Calculated properties

compound & symmetry & case & theory & remark & result \\
\hline
cubic MgPtCuIn & F4̄3m & - & PET-OMAD-S (machine-learned potential) & - & lowest optical-branch frequency at the BZ center (negative for an imaginary mode) 81.79 1/cm \\
cubic TaVMoRu & F4̄3m & - & DFT (PBEsol) & - & lowest optical-branch frequency at the BZ center (negative for an imaginary mode) 182.9 1/cm; electron-phonon coupling strength λ 0.253; electron mean free path (EMFP) at 300 K 14.23 nm \\
rhombohedral KAg₂SbCl₆ & R3̄ & - & DFT (PBEsol) & - & lowest optical-branch frequency at the BZ center (negative for an imaginary mode) 29.62 1/cm; mean high-frequency relative permittivity 3.472; zero-frequency electronic refractive index (directional average) 1.863; extraordinary minus ordinary refractive index -0.338 \\
monoclinic Ga₂AlB₂Sb₅ & Cm & - & MACE-MPA-0 (machine-learned potential) & - & lowest optical-branch frequency at the BZ center (negative for an imaginary mode) 40.42 1/cm \\
InGa2B2As5 & R3m & - & PET-OMAD-S (machine-learned potential) & - & lowest optical-branch frequency at the BZ center (negative for an imaginary mode) 41.06 1/cm \\
cubic KNaCdSn & F4̄3m & - & PET-MAD-S 1.6 (machine-learned potential) & - & lowest optical-branch frequency at the BZ center (negative for an imaginary mode) 83.03 1/cm \\
Al2Si & P-3m1 & - & r2SCAN+D3(BJ) & - & lowest optical-branch frequency at the BZ center (negative for an imaginary mode) 205.3 1/cm \\
monoclinic MgZnPb₂Br₈ & C2/m & -4.5% uniaxial strain parallel to [010] & HSE06+D3(BJ) & - & lowest optical-branch frequency at the BZ center (negative for an imaginary mode) 27.61 1/cm \\
orthorhombic Co₂C & Pnnm & -2.25% (001) biaxial strain, out-of-plane dimension fixed & hybrid DFT (HSE06) & - & lowest optical-branch frequency at the BZ center (negative for an imaginary mode) 170.7 1/cm \\
orthorhombic ZrBiSe & Immm & - & DFT (PBEsol) & - & lowest optical-branch frequency at the BZ center (negative for an imaginary mode) 38.82 1/cm \\
tetragonal Mo₂CuAl & P4/mmm & - & SOGGA11 & - & lowest optical-branch frequency at the BZ center (negative for an imaginary mode) 127.5 1/cm \\
BiCuHfS4 & Imma & - & DFT (r2SCAN) & - & lowest optical-branch frequency at the BZ center (negative for an imaginary mode) 40.39 1/cm; mean κ_lat (T = 300 K) 2.107 W/m-K; isotropic average of the lattice thermal conductivity tensor at 300 K in the absence of isotopic disorder 2.110 W/m-K \\
tetragonal Zr₄NiPd & I422 & - & MACE-MPA-0 (machine-learned potential) & - & lowest optical-branch frequency at the BZ center (negative for an imaginary mode) 76.94 1/cm \\
orthorhombic PrIrPt & Imma & -1% uniaxial strain parallel to [100] & DFT (PBEsol) & - & lowest optical-branch frequency at the BZ center (negative for an imaginary mode) 54.29 1/cm \\
ScHfN2 & R-3m & - & PET-MAD-S 1.6 (machine-learned potential) & - & lowest optical-branch frequency at the BZ center (negative for an imaginary mode) 183.1 1/cm \\
RbMgN3O6 & R3 & - & DFT (r2SCAN) & - & lowest optical-branch frequency at the BZ center (negative for an imaginary mode) 81.42 1/cm; mean high-frequency relative permittivity 2.650; zero-frequency electronic refractive index (directional average) 1.628; extraordinary minus ordinary refractive index -0.024 \\
monoclinic PtPdSe₄ & P2₁/c & - & r2SCAN+rVV10 & - & lowest optical-branch frequency at the BZ center (negative for an imaginary mode) 11.93 1/cm \\
triclinic KBiIn₂I₅Cl & P1 & - & HISS & - & lowest optical-branch frequency at the BZ center (negative for an imaginary mode) 28.01 1/cm \\
orthorhombic In₃GaP₂As₂ & Amm2 & - & PET-MAD-S 1.6 (machine-learned potential) & - & lowest optical-branch frequency at the BZ center (negative for an imaginary mode) 47.38 1/cm \\
tetragonal Cu₃AsS₄ & I4̄2m & - & MACE-MPA-0 (machine-learned potential) & - & lowest optical-branch frequency at the BZ center (negative for an imaginary mode) 77.98 1/cm \\
ilmenite-type ZnGeO3 & R-3 & +3% biaxial strain in the (11-20) plane & DFT (r2SCAN) & doubtful: a label or description may not fit the structure that was computed & lowest optical-branch frequency at the BZ center (negative for an imaginary mode) 111.3 1/cm; mean high-frequency relative permittivity 4.043 \\
tetragonal CsRbTe & P4₂/mmc & - & DFT (PBEsol) & - & lowest optical-branch frequency at the BZ center (negative for an imaginary mode) 40.63 1/cm; mean high-frequency relative permittivity 3.595; zero-frequency electronic refractive index (directional average) 1.896; extraordinary minus ordinary refractive index 0.000 \\
monoclinic ZrS₂Br₂ & C2/m & ε_biax = -1% in the (001) plane & HSE06+D3 & - & lowest optical-branch frequency at the BZ center (negative for an imaginary mode) 60.74 1/cm \\
tetragonal GePtO₄ & I4₁md & - & HSEsol & - & lowest optical-branch frequency at the BZ center (negative for an imaginary mode) 102.7 1/cm \\